Compound & Space group & System & Method & Remark & Result \\
\hline
ordered Ge$_{0.25}$Si$_{0.75}$ & P$\bar{4}$m2 & La at the Si position, ordered alloy, 2g site coordinated by 2 Si and 2 Ge, mean distance 2.38 Å & DD-RSH-CAM & - & shortest La–Ge separation, defect charge +1 2.82 Å; off-center displacement of La (charge state +1) 1.08 Å; shortest La–Si separation, defect charge 0 2.92 Å; off-center displacement of La (charge state 0) 1.03 Å; shortest La–Si separation, defect charge -1 2.82 Å; off-center displacement of La (charge state -1) 1.11 Å \\
gas-phase reaction Sn(tBu)Cl3 → SnHCl3 + Me2C=CH2 & - & - & transition-state theory on r2SCAN-D4//PBE0-D3(BJ) & not checked against measurements & log10 k∞ (s⁻¹) at 200 °C -20.1; log10 k∞ (s⁻¹) at 300 °C -14.2; log10 k∞ (s⁻¹) at 400 °C -10.1 \\
CH$_2$N$_4$(aq) ⇌ H⁺(aq) + CHN$_4$⁻(aq) & - & ligand, in any protonation state: tetrazolate & ωB97M-V/SMD//B3LYP-D4 with 12 explicit outer waters & the method's mean absolute error on like measurements is 1.1 log units & −log₁₀ K$_a$ (T = 25 °C) 4.5; ΔG°_rxn(25 °C) 25.9 kJ/mol \\
hydroxylated α-Al$_2$O$_3$ (0001) facet with bridge-bonded OH at a surface concentration of 15.3/nm² & - & P atom (bonded to 5 F, and to O of the surface) of intact adsorbed PF5, at a coverage of 0.73/nm² & r2SCAN ΔSCF on r2SCAN+rVV10 geometries & not checked against measurements; at best metastable, as a reacted form is lower; a bond of the surface opens & P 2p3/2 core-level shift with respect to P bound to 5 F atoms in gaseous PF$_5$ -3.75 eV; initial-state contribution to the phosphorus 2p3/2 chemical shift from phosphorus with 5 bonded fluorine neighbours in PF$_5$ vapour -2.15 eV; final-state term of ΔBE(P 2p3/2) vs. gas-phase PF$_5$ (reference P bonded to 5 F) -1.60 eV \\
step from cyclo[CCCHCHCHCH]* and O* (initial state) to cyclo[CCCCHCHCH]* and OH* (final state) on the Mo(321) facet & - & - & RPBE//rev-vdW-DF2 & not checked against measurements & ΔE$_{rxn}$ (species adsorbed separately) 0.63 eV \\
perovskite SrZrO3 & - & stress-free, space group Pnma, pseudocubic axes a ≤ b ≤ c, single domain at 0 K and fixed strain & r2SCAN+rVV10 with its own Born charges and ε∞ & - & total (electronic + ionic) dielectric constant along a 34.6; static ε$_r$ along b 32.5; static ε$_r$ along c 32.5 \\
amorphous In-Ga-Zn-O (In:Ga:Zn = 1:3:6) & - & O atom (bonded to 1 Ga and 2 Zn at 1.83 to 2.07 Å), defect-free, melt-quenched sample 4 & HSE06 on r2SCAN geometries & such values missed their lab check; a learned potential made the glass & ¹⁷O QCC (C_Q) -4.23 MHz \\
perovskite CaTiO3 & - & (001) film at -1% biaxial strain, space group P21/m, pseudocubic axes a ≤ b & DFT (LDA) & the same calculation in r2SCAN+rVV10 missed its lab check; functionals disagree on whether it's polar; r2SCAN+rVV10 missed a lab check of how strain shifts anatase's soft mode & ω$_{soft}$ (E ∥ a) 151 cm-1; soft-mode wavenumber along b 141 cm-1; frequency of the c-polarised soft phonon 61 cm-1; Δε$_{soft}$/ε$_{ion}$ along a 0.44; ratio of the soft-mode dielectric strength to the ionic permittivity along b 0.39; soft-mode share of the c-axis lattice permittivity 0.98 \\
α-cristobalite SiO2(101) with 4.9 Si-H per nm² & - & reaction Si-H* + SiMe3(NMe2) → Si-NMe2* + SiHMe3 (SiMe3(NMe2) = (dimethylamino)trimethylsilane), 1.63 nm² cell, gas at 10 Pa & transition-state theory on optB88-vdW//r2SCAN+rVV10 & r2SCAN+rVV10 missed its lab check on sticking probabilities & base-10 logarithm of the per-site net rate in s⁻¹ at 150 °C, assuming no competing reactions -15.0; base-10 logarithm of the per-site net rate in s⁻¹ at 250 °C, assuming no competing reactions -12.7; base-10 logarithm of the per-site net rate in s⁻¹ at 350 °C, assuming no competing reactions -11.1; base-10 logarithm of the per-site net rate in s⁻¹ at 450 °C, assuming no competing reactions -9.9 \\
Os & P6$_3$/mmc & Zn substituting for Os at the I2 intrinsic stacking fault on (0001) & DFT (r2SCAN) & - & Bader charge on Zn at the site closest to the fault plane 0.47 e; distance between zinc and its closest atom, for Zn on the site nearest the fault plane 2.741 Å; QTAIM charge of Zn at a site remote from the fault 0.48 e; nearest-neighbor distance of Zn far from the fault 2.703 Å; V$_{rel}$ (far from the fault) 0.0 Å³ \\
NaCl-type GaN with Er substituting 16.7% of the cations & - & fully relaxed, single Ga$_{40}$Er$_8$N$_{48}$ SQS & DFT (LDA) & the same calculation in r2SCAN+rVV10 missed its lab check & relative energy (wurtzite phase = 0) 610.0 meV per formula unit \\
t-HfO$_2$ (112) slab in vacuum (P42/nmc, 8 cation layers) & - & Miller indices referred to a 3.6 × 3.6 × 5.2 Å cell, 2 H$_2$O adsorbed per 36 Å² surface cell on each side & r2SCAN+rVV10 & not checked against measurements; it may have no barrier to the lower form; sensitive to the arrangement of H; only metastable; the k-mesh can miss a band edge & bulk-referenced electron affinity (average of the two surfaces) 1.33 eV \\
Au(PF$_3$)Cl (solid) & - & crystal of discrete molecules packed in Pnma, primitive cell of 4 f.u. & PBE0-D4//rev-vdW-DF2 & the same calculation in rev-vdW-DF2 missed its lab check on differences between like compounds & static sublimation energy without vibrational contributions 89.7 kJ/mol; enthalpy change on sublimation at 298 K 84.9 kJ/mol; dispersion component (D4) of the static energy of sublimation 71.4 kJ/mol \\
adatom of F on free-standing puckered monolayer GeS & - & - & dielectric-dependent range-separated hybrid r2SCAN & such values missed their lab check & trap level E$_t$ − E$_v$ (+1/-1) 1.60 eV; trap depth E$_c$ − E$_t$ (+1/-1) 1.86 eV; ε(+1/-1) vs. vacuum -4.55 eV \\
H-decorated Si dangling bond with one back bond each to Ge, O and Si near the interface of the HfO$_2$/SiO$_2$ stack with Si$_{0.5}$Ge$_{0.5}$(001) coherently strained to Si & - & 0.6 Å inside Si$_{0.5}$Ge$_{0.5}$ from interface 1, the top Si$_{0.5}$Ge$_{0.5}$ (001) surface capped by SiO$_2$ & hybrid DFT (HSE06) & one site in one model; a lower structure may be missing; this method missed its lab check & binding energy of H relative to a free H atom (positive if bound), charge state 0 before and after binding 3.52 eV; energy released on binding a free H atom when E$_F$ lies at the top of the Si$_{0.5}$Ge$_{0.5}$ valence band 3.52 eV; binding energy relative to an isolated H atom with the Fermi level at midgap of Si$_{0.5}$Ge$_{0.5}$ (positive = bound) 3.52 eV; energy released on binding a free H atom with the Fermi level at the bottom of the Si$_{0.5}$Ge$_{0.5}$ conduction band 3.52 eV \\
gas-phase dissociative ionization e⁻ + SiMe(NHMe) → Si(NHMe) + CH3⁺ + 2 e⁻ & - & - & r2SCAN-D4//ωB97X-D3(BJ) & not checked against measurements & thermodynamic threshold energy at 0 K 13.01 eV \\